{"formula": "thermal ALD of Rh on Rh(111) from Rh(EtCp)(cod), then H2O2", "case": "doses: 10 Pa for 2 s then 100 Pa for 10 s, with 5 s purges, cod: 1,5-cyclooctadiene", "xc": "a mean-field microkinetic model on RPBE//rev-vdW-DF2 (worse than guessing on published processes)", "remark": "this model missed its lab check; the model has no sink for the precursor's carbon, so any that stays limits growth; no growth of Rh; that may be false, as this functional puts deposition too far uphill", "net Rh atom uptake per ALD cycle at 100 °C [atoms/nm²]": 0.00, "net Rh atom uptake per ALD cycle at 400 °C [atoms/nm²]": -0.083}